DFT results

[PET-OMAD-S (machine-learned potential)] ordered PbSe0.5Te0.5 (space group R-3m): volume = 30.9 Å^3/atom